First-principles data

compound; system; method; remark; base-10 logarithm of the forward reaction rate constant in s⁻¹ at 200 °C; base-10 logarithm of the forward reaction rate constant in s⁻¹ at 300 °C; base-10 logarithm of the forward reaction rate constant in s⁻¹ at 400 °C
reaction Si2Cl6* → 2 SiCl3* on Si-terminated CoSi2(111) precovered with 3.4 (Cp) per nm²; 1.49 nm² cell; harmonic transition-state theory on RPBE//rev-vdW-DF2; "the layer rearranges into a higher form than its reference, and a lower one may exist; the search may have missed a lower arrangement of the layer; the barrier may be too low, as DFT didn't follow the whole path; DFT didn't follow the whole path; may be too fast, as any rise to the separated fragments isn't counted; the reactant is unbound in this method, so this means little"; -39.1; -30.2; -23.9
the reaction O2* → 2 O* on Ru(10-15) precovered with 2.2 tmm per nm²; 1.35 nm² cell, tmm: trimethylenemethane; harmonic transition-state theory on optB88-vdW//rev-vdW-DF2; "the same calculation in rev-vdW-DF2 missed its lab check on clean surfaces' barriers; the layer rearranges into a lower form than its reference; an adsorbed state may be short-lived; it may split as it lands; counts from the reactant's rearranged layer; the search may have missed a lower arrangement of the layer; no saddle was found on the path"; 13.0; 13.0; 13.1
the reaction Mo(PhMe)2* → Mo(cyclo[C(CH2)CHCHCHCHCH])(PhMe)* + H* on Mo(110) precovered with 9.1 O per nm²; 1.75 nm² cell; harmonic transition-state theory on optB88-vdW//rev-vdW-DF2; "the same calculation in rev-vdW-DF2 missed its lab check on clean surfaces' barriers; includes a transfer of charge that depends on the cell, and is probably overstated; the barrier may be too high, as the path starts above the reactants' lowest state; the layer rearranges into a higher form than its reference, and a lower one may exist"; -1.6; 0.9; 2.6
the reaction Rh(acac)(cod)* → Rh(cyclo[CH2CH2CHCHCH2CHCHCH])(acac)* + H* on Rh(211) precovered with 7.9 O per nm²; 1.78 nm² cell, acac: acetylacetonate, cod: 1,5-cyclooctadiene; harmonic transition-state theory on rev-vdW-DF2; "this method missed its lab check on clean surfaces' barriers; the surface itself rearranges; the barrier may be too high, as the path starts above the reactants' lowest state; may be too fast, as any rise to the separated fragments isn't counted"; 1.8; 3.7; 5.1